tetragonal Zr₂PtPdCu₂In₂ (P4̄m2), neutral zirconium on the platinum site (ZrPt), 32-atom supercell, referenced to the pure elements
functional: DFT (LDA)
remark: doubtful: it includes the strain energy of another functional's geometry
ΔEf: 2.82 eV

tetragonal Rb₂AgAuH₆ (I4/mmm), neutral silver vacancy (VAg), 40-atom supercell, referenced to the pure elements
functional: DFT (LDA)
remark: doubtful: it includes the strain energy of another functional's geometry
ΔEf: 1.26 eV

hexagonal ordered Ba₀.₅Ca₀.₅GaSi (P6₃/mmc), neutral gallium vacancy (VGa), 36-atom supercell, referenced to the pure elements
functional: DFT-PBEsol
ΔEf: 1.57 eV

monoclinic Sc₃AsTe₃ (P2₁/m), neutral scandium vacancy (VSc) (next to 1 As and 5 Te), 28-atom supercell, referenced to the pure elements
functional: DFT-PBEsol
ΔEf: 4.90 eV

monoclinic ordered GeS₀.₃₇₅Te₀.₆₂₅ (Cm), neutral sulfur on the germanium site (SGe) (site 3 of 5), 32-atom supercell, referenced to the pure elements
functional: DFT-HSE06
remark: doubtful: it includes the strain energy of another functional's geometry
ΔEf: 1.45 eV

monoclinic CaY₂ZrAs₄ (P2/m), neutral calcium vacancy (VCa), 32-atom supercell, referenced to the pure elements
functional: SOGGA
remark: doubtful: it includes the strain energy of another functional's geometry
ΔEf: 4.90 eV

tetragonal TaNb₂Ir (P4₂/mmc), neutral tantalum vacancy (VTa), 32-atom supercell, referenced to the pure elements
functional: DFT-PBEsol
ΔEf: 3.34 eV

HfZrN2 (P-6m2), neutral N vacancy, 48-atom cell, from the pure elements
functional: DFT-r2SCAN
ΔEf: 3.65 eV

hexagonal BaPt₃Cu₂ (P6/mmm), neutral copper on the platinum site (CuPt), 36-atom supercell, referenced to the pure elements
functional: PET-MAD-S 1.6 (machine-learned potential)
ΔEf: 0.71 eV

tetragonal La₂Rh₃ZnSi₄ (P4̄m2), neutral zinc vacancy (VZn), 40-atom supercell, referenced to the pure elements
functional: r2SCAN+SOC
remark: doubtful: it includes the strain energy of another functional's geometry
ΔEf: 1.28 eV

rhombohedral Sc₄RhPt₂Pd (R3̄m), neutral platinum on the palladium site (PtPd), 32-atom supercell, referenced to the pure elements
functional: DFT-HSE06
remark: doubtful: it includes the strain energy of another functional's geometry
ΔEf: -0.49 eV

tetragonal MgGa₆Al (P4/mmm), neutral magnesium vacancy (VMg), 32-atom supercell, referenced to the pure elements
functional: DFT-HSE06
remark: doubtful: it includes the strain energy of another functional's geometry
ΔEf: 0.40 eV